compound, symmetry, method, result
Ni5Pt, "Cmmm, No. 65", DFT (PBEsol), magnetic moment 0.59 μB per atom
In2CuAg, "Amm2, No. 38", DFT (PBEsol), bulk modulus K 80 GPa
TiZrHfSe4S2, "Cm, No. 8", r2SCAN+D3(BJ), density 5.502 g/cm3; nearest-neighbor distance averaged over all atoms 2.540 Å; lattice parameter along the a axis 13.51 Å; cell parameter along the b axis 3.660 Å; c-axis lattice parameter 8.898 Å; interaxial angle β in the conventional cell 106.9 °
NbTaGa2O8, "P2, No. 3", HSEsol+SOC, min. optical phonon freq. at Γ (imag. as negative) 132.8 cm^-1